cubic Cs₃Re₃S₄I₄ in Fm3̄m, #225 by HSE06 -> calculated energy band gap 3.3 eV
orthorhombic LiSb₂AsO₈ in Cmmm, #65 by HSE06 -> calculated energy band gap 2.6 eV